Calculated properties

Crystal & Case & Theory & Remark & Result \\
\hline
hydroxylated (0001) surface of wurtzite ZnO with 5.6 bridging OH groups per nm² & surface Zn atom (bonded to 4 O; 1.2 Å below the adsorbate-free surface's top heavy atom; one of 2 alike) beside the adsorbed product of the step O-H* + O-InMe2* → (O)2InMe* + CH4 (earlier: InMe3 binds at O-H and loses Me as CH4), 0.92 nm⁻² coverage & r2SCAN ΔSCF on r2SCAN+rVV10 geometries & its lab check passed, but had no case like this; the slab has an unscreened polarization field; the slab's own field lowers the top's lines by roughly 0.2 eV against the substrate's; the product may have lower forms & Zn 2p3/2 binding energy shift relative to the substrate peak 0.45 eV; initial-state component of the Zn 2p3/2 binding energy shift with respect to the substrate line 0.32 eV \\
a-InGaZnO$_{4}$ (6.9 OH/nm²) & surface Zn atom (bonded to 4 O; 2.6 Å below the adsorbate-free surface's top heavy atom) beside the adsorbed product of the step O-H* + O-AlEt2* → (O)2AlEt* + C2H6 (earlier: AlEt3 monomer binds at O-H and loses Et as C2H6), 0.86 nm⁻² coverage & PBEsol ΔSCF on r2SCAN+rVV10 geometries & its lab check passed, but had no case like this; one small patch, and a learned potential made the glass; the surface is metastable, as it has a lower form; the product may have lower forms & Zn 2p3/2 binding energy shift relative to the substrate peak 0.12 eV \\
zinc-blende ZnS(110) surface with one H$_{2}$S for every top-layer Zn, a third of them dissociated into SH and H & surface Zn atom (bonded to 3 S, and to Cl of the adsorbate; 2.0 Å below the adsorbate-free surface's top heavy atom) beside reacted HCl (split into Cl (on Zn) and H (on S)), 0.82 nm⁻² coverage & r2SCAN ΔSCF on r2SCAN+rVV10 geometries & its lab check passed, but had no case like this; the surface is metastable, as it has a lower form; other products may be lower & Zn 2p3/2 binding energy shift relative to the substrate peak -0.21 eV; initial-state component of the Zn 2p3/2 binding energy shift with respect to the substrate line -0.50 eV; final-state (screening) contribution to the Zn 2p3/2 binding energy shift from the substrate line 0.29 eV \\